Computed values

Ba2Ca2SbBiS (space group I4mm) / MACE-MPA-0 (machine-learned potential) / shear modulus (Hill average) 19.74 GPa / Young's modulus (Hill average) 48.32 GPa / elastic constant C11 69.39 GPa / elastic constant C12 12.12 GPa / elastic constant C13 8.98 GPa / elastic constant C33 64.31 GPa
Ag5Cu (space group P-3m1) / hybrid DFT (HSE06) / density of states within about 0.4 eV of the Fermi level 0.215 states/eV per atom
ordered Mg0.625Zn0.375O (space group #10) / DFT (PBEsol) / calculated widest gap near the Fermi level 2.874 eV / calculated gap between filled and empty levels 2.874 eV
CdGa5Al5O16 (space group #8) / MACE-MPA-0 (machine-learned potential) / bulk modulus 171 GPa
Sc2Rh6B (space group Fm-3m), (111) surface, 13.7 Å film / HSEsol / calculated band gap 0.0 eV
MoVS3Se (space group Cm) / r2SCAN+D3(BJ)+SOC / formation energy -1.0 eV/atom
Na3Sr3Sb2Bi (10-10) (space group #189), 21.3 Å film / DFT (PBEsol) / surface energy 0.6 J/m2
Be2Zn4SeTe5 (space group #8), Al at the Zn position (site 4 of 4), 1 in 12 / hybrid DFT (HSE06) (remark: doubtful) / substitution energy 1.7 eV
Ba2CaS3 (space group #164), La at the Ba position, 25% La / WC / calculated widest gap near the Fermi level 1.511 eV / calculated gap between filled and empty levels 0.000 eV
YGa3Al2 (space group #164) / DFT (PBEsol) / formation energy -0.4 eV/atom
CaPdCuZn (11-20) (space group #160), 6.4 Å film / PET-OMat-S (machine-learned potential) / surface energy 0.9 J/m2
Ca3Mg7Zn2 (space group #12) / DFT-LDA / density of states within about 0.4 eV of the Fermi level 0.574 states/eV per atom
Mg2InSbN4 (space group #31), Bi at the Mg position, 1 in 8 / DFT (PBEsol) / calculated widest gap near the Fermi level 0.575 eV / calculated gap between filled and empty levels 0.000 eV
CrSi (001) (space group #129), 10.3 Å film / DFT (PBEsol) / density of states within about 0.2 eV of the Fermi level 0.731 states/eV per atom / spin polarisation near the Fermi level -20.81 % / largest spin moment on one atom 1.975 μB
SrCa3Zn (010) (space group #8), 4.1 Å film / AM05 / calculated band gap 0.0 eV
fergusonite LaNbO4 (space group C2/c), Fe substituting for Nb, 1 in 4 / DFT-LDA (remark: doubtful: it includes the strain energy of another functional's geometry) / substitution energy 7.2 eV